O4SnZr in Pmmm by rigid-ion Morse (force field) → energy relative to the I41md order 1.885 meV/atom
InSb3S2Te4 in Pm by r2SCAN+D3(BJ) (remark: doubtful) → hole mass (harmonic mean over directions) 0.234 m_e
AsIn3S3 in P2_1/m by WC (remark: doubtful: it includes the strain energy of another functional's geometry) → formation energy -0.39 eV/atom
MoReSe6Ta in Cm, +1.5% shear strain between [001] and [010] by SevenNet-0+D3(BJ) (machine-learned potential) → energy relative to the unstrained cell 0.199 meV/atom, shear stress 0.202 GPa
AgAl4Au3O8 in R-3m by BLYP+D3(BJ) → elastic Debye temperature 386.9 K
C3H9Br2ITe in C2/c by PBEsol (remark: doubtful) → electron effective mass 4.21 m_e
As2Se5Sn2 in P-3m1, +1.5% shear strain between [1-100] and [0001] by HSE06+D3 → calculated smallest direct gap 0.570 eV, energy relative to the unstrained cell 0.250 meV/atom, shear stress 0.225 GPa
CoFeMn10Pd4 in C2/m by PBEsol (remark: doubtful) → formation energy 0.11 eV/atom
Hg3S2Se2Zn in P3m1, +1% uniaxial strain along [1-100] by r²SCAN → energy relative to the unstrained cell 0.277 meV/atom, uniaxial stress, positive in tension 0.389 GPa
Cd2Pb6SSe6Te in I4mm by PBEsol → formation energy -0.45 eV/atom
Br6K2LiSc in I4/m, +1.5% biaxial strain in the (001) plane by PET-OMat-S (machine-learned potential) → volume 31.1 Å³/atom
TiRuAl in Amm2 by PBEsol → volume 15.2 Å³/atom